1. loss of Cl⁺ from gas-phase CHFClI⁺ leaving neutral CHFI: ωB97M-V//ωB97X-D3(BJ) (remark: not checked against measurements) dissociation energy at 0 K 6.60 eV